Relaxed structures from a DFT study of interstitial O at the As core of the 90° Shockley partial in BAs (F-43m)

They can include metastable forms and reference structures, such as a clean host or a free molecule. Learned potentials proposed many of the starting structures, and made any amorphous part.

The defect in the dipole's cell (As288B288O), relaxed in r2SCAN:
577
Lattice="16.5858 -16.6472 0.0114 18.557 16.6472 -0.0169 0 0 13.5337" pbc="T T T"
As 17.334 -14.205 0.026
B 19.244 -13.494 0.024
As 13.293 -11.439 0.02
As 19.156 -11.423 0.016
B 15.244 -10.736 0.019
B 21.072 -10.702 0.01
As 9.285 -8.677 0.016
As 15.207 -8.654 0.013
As 21.043 -8.648 0.007
B 17.165 -7.964 0.012
As 17.182 -5.888 0.01
As 22.989 -5.914 0.002
B 24.933 -5.257 0.02
B 7.257 -5.171 0.008
B 13.265 -5.175 0.006
B 19.147 -5.2 0.007
As 24.965 -3.205 0.031
As 30.658 -3.244 0.012
As 7.191 -3.078 0.001
As 13.342 -3.088 0.007
As 19.228 -3.126 0.005
B 3.217 -2.428 0.024
B 15.356 -2.415 0.006
As 32.378 -0.385 -0.001
As 15.572 -0.341 0.018
B 0.991 0.354 0.037
B 17.557 0.351 -0.002
As 17.786 2.423 0.002
As 6.491 2.488 0.005
As 12.059 2.553 0.021
B 19.774 3.118 -0.005
B 31.971 3.132 0.026
B 13.995 3.176 0.005
As 25.865 5.133 0.019
As 14.072 5.226 0.006
As 19.884 5.194 -0.002
B 27.848 5.847 0.008
B 16.015 5.901 0.002
B 21.867 5.877 -0.002
As 10.25 7.977 -0.007
As 16.051 7.96 0.005
As 21.902 7.962 0
B 12.19 8.634 0.016
B 17.992 8.658 0
B 23.872 8.656 0.007
As 12.186 10.671 0.037
As 17.978 10.729 0.002
As 23.858 10.752 0.002
B 14.111 11.361 0.004
B 19.914 11.432 0
As 19.841 13.508 0.003
B 15.953 14.17 0.003
B 26.916 -2.618 0.141
As 2.992 -0.338 0.067
B 6.743 0.394 0.077
As 30.048 2.365 0.052
B 25.878 3.022 0.156
B 11.602 0.569 0.294
As 27.24 -0.65 0.486
B 9.949 0.564 0.99
As 9.324 2.54 1.523
B 10.282 -5.124 1.647
As 10.304 -3.006 1.588
As 29.515 -0.578 1.576
B 7.363 5.968 1.642
As 14.428 -14.216 1.725
B 16.348 -13.499 1.72
As 16.243 -11.427 1.71
As 22.041 -11.396 1.692
B 12.263 -10.782 1.711
B 18.178 -10.729 1.707
As 12.24 -8.67 1.7
As 18.141 -8.658 1.703
As 23.932 -8.649 1.678
B 8.291 -7.963 1.707
B 14.215 -7.968 1.706
B 20.082 -7.96 1.7
B 25.874 -8.004 1.696
As 25.874 -5.977 1.707
As 14.232 -5.874 1.705
As 20.098 -5.896 1.699
As 8.291 -5.838 1.695
B 16.215 -5.194 1.703
B 22.048 -5.217 1.696
As 4.245 -3.102 1.717
As 16.296 -3.114 1.705
As 22.114 -3.149 1.695
B 29.715 -2.605 1.714
B 24.068 -2.49 1.716
B 6.2 -2.365 1.728
B 12.387 -2.354 1.68
B 18.286 -2.426 1.696
As 18.481 -0.353 1.684
As 24.243 -0.406 1.679
B 20.485 0.344 1.657
B 33.246 0.344 1.699
B 14.692 0.364 1.721
As 14.893 2.44 1.698
As 20.745 2.412 1.673
As 3.643 2.455 1.708
B 28.891 2.982 1.733
B 16.855 3.125 1.693
B 22.791 3.076 1.661
B 5.519 3.195 1.688
B 11.173 3.306 1.681
As 28.836 5.121 1.701
As 16.959 5.196 1.693
As 22.858 5.167 1.682
As 11.2 5.309 1.691
B 24.861 5.834 1.712
B 13.138 5.934 1.696
B 18.921 5.891 1.689
As 13.158 7.968 1.706
As 18.962 7.967 1.692
As 24.877 7.956 1.699
B 15.089 8.651 1.699
B 20.921 8.664 1.69
As 15.077 10.703 1.704
As 20.909 10.747 1.693
B 16.996 11.415 1.696
B 22.863 11.458 1.693
As 16.928 13.481 1.695
B 18.835 14.199 1.695
As 18.627 16.29 1.706
B 27.811 -5.34 1.768
As 27.812 -3.321 1.824
As 12.727 -0.284 1.765
B 3.967 0.377 1.77
As 6.035 -0.266 1.867
As 26.752 2.307 1.865
B 26.202 0.272 1.967
As 9.844 -0.238 3.025
B 8.348 3.278 3.247
B 9.405 -2.299 3.288
B 23.303 0.307 3.338
B 30.25 0.304 3.337
As 8.329 5.3 3.312
As 17.341 -14.203 3.41
B 19.248 -13.49 3.41
As 13.288 -11.449 3.401
As 19.155 -11.424 3.399
B 15.242 -10.742 3.4
B 21.074 -10.719 3.391
As 9.28 -8.681 3.397
As 15.206 -8.66 3.396
As 21.04 -8.664 3.39
B 11.251 -7.953 3.386
B 17.165 -7.968 3.394
B 22.971 -7.98 3.376
As 17.183 -5.892 3.392
As 22.974 -5.942 3.386
As 11.258 -5.834 3.368
B 24.916 -5.318 3.393
B 13.254 -5.16 3.397
B 19.144 -5.202 3.39
B 7.309 -5.109 3.396
As 24.93 -3.3 3.4
As 30.651 -3.22 3.423
As 13.31 -3.064 3.404
As 19.224 -3.13 3.386
As 7.298 -2.972 3.391
B 3.2 -2.432 3.402
B 15.341 -2.408 3.4
B 21.188 -2.444 3.383
As 21.349 -0.369 3.363
As 32.29 -0.388 3.357
As 2.976 -0.34 3.418
As 15.551 -0.335 3.434
B 1.002 0.357 3.398
B 11.786 0.395 3.439
B 17.562 0.352 3.401
As 17.79 2.424 3.381
As 23.707 2.366 3.398
As 29.983 2.381 3.395
As 12.019 2.481 3.368
As 6.469 2.558 3.394
B 13.966 3.141 3.384
B 19.783 3.117 3.367
B 31.939 3.117 3.388
As 25.841 5.13 3.434
As 14.058 5.207 3.386
As 19.888 5.196 3.375
B 27.839 5.839 3.398
B 16.006 5.889 3.383
B 21.874 5.881 3.372
B 10.248 5.969 3.376
As 10.251 7.993 3.389
As 16.045 7.952 3.387
As 21.911 7.974 3.377
B 12.196 8.63 3.406
B 17.986 8.655 3.383
B 23.887 8.677 3.383
As 12.194 10.659 3.433
As 17.973 10.725 3.385
As 23.885 10.788 3.38
B 14.107 11.374 3.405
B 19.908 11.429 3.382
As 19.832 13.503 3.383
B 15.946 14.175 3.386
B 26.83 -2.604 3.522
B 25.809 3.009 3.514
B 6.924 0.562 3.693
As 26.511 -0.603 3.834
B 8.569 0.557 4.401
As 24.218 -0.564 4.926
As 9.186 2.522 4.925
As 10.291 -3.006 5.038
B 7.371 5.956 5.03
As 14.402 -14.218 5.098
B 16.333 -13.506 5.1
As 16.236 -11.432 5.094
As 22.039 -11.388 5.091
B 12.283 -10.749 5.091
B 18.173 -10.734 5.091
As 12.253 -8.654 5.079
As 18.135 -8.664 5.087
As 23.937 -8.651 5.065
B 8.286 -7.966 5.088
B 14.222 -7.96 5.085
B 20.076 -7.971 5.082
B 25.874 -7.986 5.089
As 25.875 -5.956 5.1
As 14.239 -5.873 5.082
As 20.088 -5.911 5.082
As 8.29 -5.843 5.084
B 27.811 -5.309 5.132
B 16.22 -5.194 5.083
B 22.032 -5.241 5.076
B 10.275 -5.126 5.065
As 22.081 -3.192 5.076
As 4.225 -3.119 5.084
As 16.304 -3.117 5.083
B 24.022 -2.577 5.075
B 29.665 -2.511 5.098
B 6.159 -2.368 5.082
B 18.292 -2.426 5.079
B 12.337 -2.348 5.117
As 18.49 -0.352 5.084
As 29.483 -0.415 5.071
B 20.469 0.348 5.062
B 33.228 0.345 5.058
B 3.848 0.372 5.123
B 14.573 0.37 5.139
As 14.872 2.439 5.081
As 20.712 2.42 5.065
As 3.641 2.461 5.091
B 16.84 3.121 5.066
B 22.729 3.102 5.056
B 28.954 3.087 5.104
B 5.524 3.215 5.092
B 11.124 3.177 5.057
As 11.173 5.236 5.062
As 16.954 5.195 5.072
As 22.838 5.187 5.069
As 28.879 5.175 5.085
B 13.118 5.898 5.081
B 18.916 5.89 5.066
B 24.837 5.868 5.091
As 13.147 7.946 5.092
As 18.96 7.965 5.071
As 24.866 7.972 5.079
B 15.084 8.634 5.081
B 20.917 8.662 5.068
As 15.077 10.687 5.084
As 20.904 10.742 5.07
B 16.994 11.414 5.078
B 22.855 11.447 5.071
As 16.929 13.487 5.078
B 18.841 14.2 5.076
As 18.636 16.291 5.067
As 27.802 -3.278 5.175
As 5.8 -0.286 5.174
As 12.494 -0.26 5.238
As 26.981 2.35 5.162
B 27.529 0.308 5.337
As 8.675 -0.267 6.404
As 11.271 -5.856 6.749
B 9.136 -2.329 6.663
As 21.424 -0.378 6.721
B 23.477 0.311 6.693
B 30.416 0.305 6.731
As 23.721 2.381 6.713
B 19.733 3.122 6.739
B 8.346 3.258 6.66
As 8.322 5.285 6.716
As 17.334 -14.204 6.794
B 19.245 -13.494 6.792
As 13.288 -11.442 6.786
As 19.156 -11.423 6.784
B 15.241 -10.737 6.786
B 21.073 -10.701 6.778
As 9.279 -8.678 6.781
As 15.205 -8.655 6.781
As 21.043 -8.648 6.775
B 11.254 -7.964 6.768
B 17.164 -7.965 6.779
B 22.98 -7.961 6.76
As 17.181 -5.889 6.778
As 22.99 -5.913 6.77
B 24.936 -5.255 6.789
B 7.256 -5.169 6.775
B 13.264 -5.176 6.773
B 19.145 -5.202 6.774
As 24.968 -3.204 6.8
As 30.647 -3.228 6.772
As 7.191 -3.078 6.769
As 13.341 -3.089 6.773
As 19.224 -3.128 6.773
B 3.217 -2.428 6.792
B 15.354 -2.416 6.772
B 21.196 -2.447 6.765
As 32.359 -0.378 6.758
As 2.992 -0.338 6.834
As 15.567 -0.342 6.783
B 0.99 0.355 6.804
B 6.744 0.394 6.844
B 17.549 0.35 6.761
As 17.763 2.424 6.755
As 29.998 2.377 6.792
As 6.492 2.489 6.773
As 12.059 2.553 6.788
B 25.805 3.024 6.751
B 31.941 3.128 6.782
B 13.995 3.175 6.771
As 25.837 5.142 6.767
As 14.072 5.225 6.774
As 19.871 5.198 6.757
B 27.834 5.847 6.768
B 10.248 5.948 6.752
B 16.015 5.9 6.768
B 21.852 5.891 6.752
As 10.251 7.979 6.762
As 16.051 7.96 6.772
As 21.896 7.972 6.76
B 12.19 8.637 6.786
B 17.991 8.659 6.766
B 23.866 8.665 6.767
As 12.184 10.677 6.807
As 17.977 10.73 6.769
As 23.856 10.757 6.765
B 14.106 11.37 6.768
B 19.914 11.433 6.767
As 19.841 13.509 6.77
B 15.945 14.177 6.767
B 26.912 -2.578 6.889
B 11.602 0.569 7.061
As 27.219 -0.581 7.194
B 9.95 0.564 7.757
As 29.495 -0.561 8.327
As 9.325 2.54 8.291
As 23.934 -8.646 8.446
B 10.28 -5.126 8.414
As 10.303 -3.007 8.355
B 12.386 -2.355 8.447
As 18.471 -0.355 8.449
As 24.244 -0.397 8.444
B 20.467 0.344 8.419
As 20.674 2.418 8.409
B 22.656 3.099 8.37
B 11.175 3.306 8.45
As 22.825 5.183 8.432
B 7.364 5.97 8.409
As 14.413 -14.215 8.482
B 16.338 -13.5 8.484
As 16.24 -11.428 8.476
As 22.042 -11.395 8.46
B 12.254 -10.783 8.474
B 18.176 -10.729 8.474
As 12.236 -8.671 8.466
As 18.14 -8.658 8.47
B 8.284 -7.966 8.473
B 14.212 -7.969 8.473
B 20.082 -7.96 8.467
B 25.876 -7.999 8.464
As 25.876 -5.969 8.476
As 14.23 -5.875 8.472
As 20.098 -5.896 8.466
As 8.289 -5.839 8.462
B 27.805 -5.314 8.531
B 16.213 -5.195 8.47
B 22.049 -5.214 8.463
As 4.245 -3.102 8.485
As 16.293 -3.115 8.471
As 22.116 -3.147 8.463
B 29.708 -2.586 8.474
B 24.07 -2.481 8.482
B 6.2 -2.365 8.496
B 18.281 -2.427 8.462
As 12.727 -0.284 8.532
B 33.234 0.345 8.459
B 3.967 0.377 8.537
B 14.692 0.363 8.488
As 26.702 2.345 8.463
As 14.892 2.439 8.466
As 3.644 2.456 8.476
B 28.854 2.988 8.469
B 16.852 3.125 8.46
B 5.519 3.196 8.455
As 28.823 5.121 8.46
As 16.958 5.196 8.459
As 11.202 5.309 8.459
B 13.139 5.934 8.464
B 18.918 5.892 8.455
B 24.837 5.852 8.461
As 13.158 7.97 8.474
As 18.962 7.967 8.458
As 24.864 7.963 8.455
B 15.089 8.653 8.464
B 20.919 8.666 8.456
As 15.076 10.706 8.467
As 20.909 10.748 8.46
B 16.995 11.416 8.461
B 22.863 11.457 8.461
As 16.924 13.484 8.458
B 18.833 14.199 8.46
As 18.62 16.29 8.469
As 27.802 -3.283 8.585
As 6.035 -0.266 8.635
B 26.198 0.311 8.706
As 9.845 -0.238 9.793
As 23.547 2.407 10.045
B 8.349 3.278 10.014
B 22.973 -7.974 10.143
As 11.256 -5.836 10.135
B 21.184 -2.442 10.147
B 9.405 -2.299 10.056
As 21.342 -0.368 10.123
As 32.284 -0.388 10.12
B 23.284 0.328 10.082
B 30.236 0.296 10.104
As 29.966 2.371 10.142
As 12.022 2.481 10.137
B 25.578 3.031 10.055
B 19.775 3.117 10.138
B 31.927 3.113 10.146
As 19.885 5.196 10.144
As 8.33 5.3 10.079
B 21.868 5.884 10.14
B 10.249 5.97 10.143
As 21.909 7.974 10.145
As 23.886 10.784 10.15
As 19.831 13.502 10.149
As 17.337 -14.203 10.174
B 19.246 -13.489 10.175
As 13.282 -11.451 10.164
As 19.155 -11.423 10.165
B 15.238 -10.744 10.165
B 21.075 -10.717 10.158
As 9.274 -8.689 10.163
As 15.204 -8.662 10.162
As 21.042 -8.66 10.156
B 11.247 -7.956 10.152
B 17.163 -7.969 10.161
As 17.182 -5.893 10.159
As 22.979 -5.933 10.153
B 24.921 -5.301 10.161
B 13.252 -5.161 10.164
B 19.143 -5.202 10.156
B 7.308 -5.111 10.163
As 24.941 -3.276 10.169
As 30.65 -3.22 10.182
As 13.309 -3.065 10.172
As 19.222 -3.13 10.152
As 7.298 -2.974 10.159
B 3.199 -2.433 10.168
B 15.34 -2.409 10.168
As 2.974 -0.341 10.184
As 15.551 -0.335 10.203
B 0.998 0.357 10.162
B 11.787 0.394 10.207
B 17.561 0.351 10.17
As 17.787 2.424 10.153
As 6.469 2.558 10.161
B 13.97 3.141 10.155
As 25.804 5.138 10.17
As 14.06 5.206 10.154
B 27.823 5.827 10.156
B 16.008 5.888 10.152
As 10.251 7.994 10.155
As 16.046 7.952 10.153
B 12.194 8.637 10.17
B 17.987 8.653 10.151
B 23.887 8.671 10.153
As 12.191 10.669 10.194
As 17.973 10.724 10.152
B 14.106 11.376 10.166
B 19.908 11.427 10.15
B 15.944 14.176 10.151
B 26.838 -2.556 10.299
B 6.924 0.562 10.46
As 26.532 -0.534 10.619
O 25.93 2.181 11.107
B 8.569 0.557 11.167
As 24.23 -0.53 11.68
As 9.187 2.522 11.692
As 12.253 -8.654 11.845
As 23.937 -8.65 11.832
B 20.077 -7.968 11.848
As 14.239 -5.873 11.849
As 20.09 -5.907 11.848
B 16.221 -5.193 11.85
B 22.035 -5.234 11.843
B 10.274 -5.127 11.832
As 22.087 -3.182 11.841
As 10.291 -3.007 11.806
B 24.026 -2.551 11.836
B 6.159 -2.369 11.849
B 18.293 -2.425 11.846
B 20.473 0.348 11.829
B 33.228 0.342 11.824
As 20.723 2.419 11.84
B 16.851 3.12 11.844
B 22.742 3.105 11.812
B 11.125 3.176 11.824
As 11.173 5.236 11.829
As 16.958 5.194 11.843
As 22.84 5.184 11.838
As 28.879 5.177 11.849
B 13.118 5.898 11.846
B 18.921 5.887 11.839
B 7.371 5.957 11.796
As 18.962 7.962 11.841
B 15.085 8.633 11.846
B 20.92 8.657 11.84
As 15.077 10.686 11.848
As 20.905 10.739 11.84
B 16.995 11.413 11.844
B 22.856 11.443 11.84
As 16.93 13.485 11.843
B 18.841 14.199 11.842
As 18.637 16.291 11.832
As 14.4 -14.221 11.861
B 16.332 -13.506 11.864
As 16.236 -11.432 11.859
As 22.039 -11.387 11.857
B 12.283 -10.749 11.855
B 18.173 -10.734 11.857
As 18.136 -8.663 11.854
B 8.287 -7.971 11.856
B 14.223 -7.96 11.852
B 25.874 -7.984 11.855
As 25.876 -5.952 11.865
As 8.29 -5.847 11.851
B 27.812 -5.305 11.897
As 27.806 -3.274 11.942
As 4.225 -3.122 11.852
As 16.305 -3.117 11.85
B 29.684 -2.534 11.874
B 12.338 -2.349 11.885
As 29.526 -0.457 11.858
As 18.493 -0.351 11.852
As 5.799 -0.287 11.939
B 3.846 0.372 11.888
B 14.575 0.37 11.908
As 14.879 2.438 11.854
As 3.639 2.462 11.856
B 29.031 3.094 11.877
B 5.523 3.215 11.857
B 24.84 5.851 11.861
As 13.146 7.947 11.855
As 24.869 7.96 11.853
As 12.495 -0.26 12.006
B 27.617 0.214 12.215
As 27.225 2.227 12.295
As 8.675 -0.267 13.171
B 9.136 -2.329 13.43
B 8.345 3.257 13.425
B 11.258 -7.963 13.535
B 22.979 -7.962 13.526
As 11.273 -5.855 13.516
B 21.201 -2.444 13.53
As 21.435 -0.373 13.488
B 23.496 0.313 13.458
B 30.442 0.286 13.514
As 23.787 2.374 13.479
As 8.321 5.284 13.482
B 10.247 5.947 13.517
